First-principles data

Task: estimate the r2SCAN meta-GGA result for the O-P pair (interstitial O and P on Ru's site) in Ru (space group P63/mmc) (96-site supercell) (remark: not checked against measurements).
Answer: maximum binding energy among the configurations examined (attraction positive) 1.391 eV

Task: estimate the HSE06 on r2SCAN geometries result for a Zn atom (bonded to 3 O; to 4 O without the defect; 1.74 Å from the defect) at an O vacancy (charge 0; the missing O was bonded to 1 Ga and 2 Zn; nearest metals Zn at 1.3 Å, Ga at 1.6 Å, Zn at 1.7 Å, Zn at 3.4 Å and Ga at 3.5 Å) in a-Ga-Zn-O (cation ratio Ga:Zn = 1:2) (remark: such values missed their lab check; a learned potential made the glass).
Answer: C_Q (e²qQ/h) of ⁶⁷Zn -9.5 MHz

Task: estimate the HSE06 on r2SCAN geometries result for an O atom (bonded to 1 In and 3 Zn; 2.92 Å from the defect) at two interstitial H from a split H2 (charge 0; as one H on metal and a hydroxyl; the metals nearest to either H are Zn at 1.6 Å, Zn at 2.3 Å, Zn at 2.4 Å, Zn at 2.4 Å and Zn at 2.6 Å) in a-In-Zn-O (cation ratio In:Zn = 1:3) (remark: such values missed their lab check; a learned potential made the glass).
Answer: ¹⁷O NMR quadrupolar coupling parameter C_Q 1.78 MHz

Q: What does r2SCAN with HSE06 band edges give for Pd_Ga in Al₇GaN₈ (space group Cm) (ordered alloy, chemical potentials referenced to the elemental phases) (remark: not checked against measurements)?
A: The formation energy ΔEf with the Fermi level at the center of the bandgap is 5.43 eV and the lowest-formation-energy charge state at midgap is 0.00 e.

Q: What does rev-vdW-DF2 give for Cl at a subsurface interstitial site of Ti(0001) (1.9 × 10¹⁴ Cl atoms/cm², most stable position down to a depth of 2.15 Å) (remark: magnetic, but relaxed without spin)?
A: The Cl local vibrational mode (LVM) frequency, lowest of three, host frozen is 242 cm^-1, the second lowest of the three Cl normal-mode frequencies in a rigid host is 278 cm^-1 and the Cl vibrational frequency (highest of three modes, frozen lattice) is 319 cm^-1.

Q: What does r2SCAN on r2SCAN+rVV10 geometries give for an N atom (bonded to 2 C and Si, and to Pt of the surface; one of 2 alike) of intact adsorbed SiMe2(NMe2)2 on bare Pt(111) (coverage 0.94 per nm²)?
A: The atoms-in-molecules (AIM) charge on N in the ground state is -1.37 e, the net Bader charge of the core-ionized nitrogen atom, core-hole charge included is -1.27 e and the increase in the adsorbate's Bader electron population with the core hole (an overestimate of the charge transfer) is 0.52.

Q: What does rev-vdW-DF2 give for Si2H6 adsorbed on Si-terminated TaSi2(10-12) precovered with 3.9 N(CH3)2 per nm² (1.53 nm² cell) (remark: an adsorbed state may be short-lived)?
A: The net atoms-in-molecules (AIM) charge of the adsorbate is 0.00 e, the ΔΦ (after minus before adsorption) is 0.05 eV and the highest adsorbate normal-mode frequency (harmonic approximation) is 2163 cm^-1.

Q: What does PBEsol ΔSCF on r2SCAN+rVV10 geometries give for a C atom (bonded to H and 2 C, and to Ta of the surface) of intact adsorbed Pt(MeCp)Me3 on structurally distorted (100)-oriented cubic TaN with a bare surface (surface coverage 0.65 nm⁻²) (remark: its lab check passed, but had no case like this; the thin slab distorts; the surface is metastable, as it has a lower form; partly dissociated, with a bond stretched by over 18%; the slab is probably too thin, so it may be 0.4 eV off)?
A: The C 1s core-level binding energy (CLBE, Fermi-level reference, aligned to one measured peak) is 284.19 eV.